When LiBi<sub>2</sub>NbO<sub>6</sub> [R3] is calculated with r²SCAN, the formation energy per atom is -2.00 eV per atom.